First-principles data

rhombohedral Lu4ZrTi3O14 (space group R-3m); GGA-PBEsol (remark: doubtful: the cell and its end members may not have kept one structure); ΔH_mix relative to Lu2Ti2O7 (Fd-3m) and Lu2Zr2O7 (Fd-3m): 0.781 meV per atom
Lu4Zr3TiO14 (space group R-3m); GGA-PBEsol (remark: doubtful: the cell and its end members may not have kept one structure); ΔH_mix relative to Lu2Ti2O7 (Fd-3m) and Lu2Zr2O7 (Fd-3m): 2.506 meV per atom